We ran HSE on orthorhombic Ag2Au [Immm] and found that its DOS within ~0.2 eV of EF is 0.235 states/eV per atom and its average band velocity magnitude at EF is 12.80 10⁵ m/s.
We ran PET-MAD-S 1.6 (machine-learned potential) on orthorhombic InGa2Sb3 [Cmc21] (remark: without LO-TO splitting) and found that its maximum zone-center phonon frequency (no LO-TO splitting) is 214 1/cm.
When trigonal Pb4S3Se3Te2 [P3m1] is calculated with HSE, the calculated energy band gap is 0.0 eV.
We ran PET-OMAD-S (machine-learned potential) on rhombohedral Hf2B [R-3m] (remark: without LO-TO splitting) and found that its maximum zone-center phonon frequency (no LO-TO splitting) is 768 1/cm.
When hexagonal Nb6CN5 [P-6m2] is calculated with r²SCAN+SOC, the DOS within ~0.4 eV of EF is 0.278 states/eV per atom.
We ran r²SCAN on rhombohedral ZrTeH2 [R3m] and found that its volume is 14 Å³/atom.
We ran MACE-MPA-0 (machine-learned potential) on trigonal Cu2Pt3 [P-3m1] and found that its E_f is 0.1 eV per atom.
When InAl7N5AsP2 [Pm] is calculated with TM, the E_f is -0.6 eV per atom.
We ran HISS on tetragonal AgScSe2 [I-42d] and found that its calculated energy band gap is 3.0 eV.
When hexagonal NbNiGe [P-62m] is calculated with PET-OMat-S (machine-learned potential), the bulk modulus B0 is 177 GPa.
When CaMg2Sb2 [P-3m1] (+1% uniaxial strain along [11-20]) is calculated with r²SCAN, the total energy per atom referenced to zero strain is 0.634 meV atom⁻¹ and the uniaxial stress (tension positive) is 0.727 GPa.
We ran GGA-PBEsol on Ba2TiCuN [P4/mmm] and found that its E_f is -0.2 eV per atom.
We ran WC on monoclinic Pd4AuIn [C2/m] (at 9 GPa) and found that its calculated energy band gap is 0.0 eV.
When orthorhombic YGaBAs3 [C2221] is calculated with r²SCAN, the highest Γ-point phonon frequency of the simulation cell is 554.9 1/cm.
We ran GGA-PBEsol on Zr2AlC MAX phase [P63/mmc] and found that its calculated energy band gap is 0.0 eV.
We ran rVV10 on orthorhombic Ca2Fe3CoSi4 [C222] and found that its calculated energy band gap is 0.0 eV.
We ran LDA on Mg2Si [Fm-3m] (+2.4% uniaxial strain along [001]) and found that its lowest optical phonon frequency at Γ (imaginary shown as negative) is 254.4 1/cm.
We ran LDA on monoclinic Br2ICl [C2/m] (biaxial ε∥ = -3%, (001) plane) and found that its calculated energy band gap is 1.1 eV.
We ran GGA-PBEsol on monoclinic AlScO3 [P21/m] and found that its E_f is -3.3 eV per atom.
When NbWSiC3 [P3m1] (-0.8% biaxial strain in the (10-10) plane) is calculated with r²SCAN+SOC, the volume is 12 Å³/atom.
We ran LDA+U on CdZn7Te8 [P3m1] and found that its reciprocal of the direction-averaged inverse hole effective mass is 0.320 m_e.
When trigonal MnSF [P3m1] is calculated with PBEsol+DMFT (remark: not the ground state), the long-time d-shell moment in the paramagnet (maximum over sites) is 4.266 μ_B and the largest instantaneous d-electron local moment is 4.366 μ_B.
When tetragonal lanthanum orthoantimonate [I41/a] is calculated with HISS, the calculated energy band gap is 5.8 eV.
We ran GGA-PBEsol on tetragonal Cd4BiTeSBr [I-4m2] (with the lattice vectors of Ca4BiTeSBr) and found that its DOS within ~0.2 eV of EF is 0.391 states/eV per atom.
We ran HSE on trigonal MoMn3Ge2C2 [P3m1] (remark: doubtful: the cell isn't fully relaxed) and found that its calculated energy band gap is 0.0 eV.
When trigonal WPt3S8 [P-3m1] is calculated with r²SCAN+rVV10, the E_f is -0.5 eV per atom.
When orthorhombic Sr2HfO4 [Pbam] (biaxial ε∥ = +1.5%, (001) plane) is calculated with N12-SX, the calculated lowest direct bandgap is 5.211 eV.
When stannite-type CZGeS (biaxially strained by -1.5% in the (001) plane, cell otherwise fixed) is calculated with HSE, the average nearest-neighbor distance ⟨dNN⟩ is 2.257 Å, the minimum distance from S to its nearest neighbors is 2.228 Å and the d_max from S to its first coordination shell is 2.339 Å.
When Ga2SSe2 [Imm2] is calculated with HSE, the calculated lowest direct bandgap is 2.482 eV.
We ran DD-r²SCANH on orthorhombic CaMg3O4 [Cmmm] and found that its calculated energy band gap is 7.4 eV.
When cubic Rb2SiH6 [Fm-3m] is calculated with AM05, the calculated energy band gap is 2.0 eV.
When tetragonal Zr2GaSb3 [P-4m2] is calculated with GGA-PBEsol, the E_f is -0.7 eV per atom.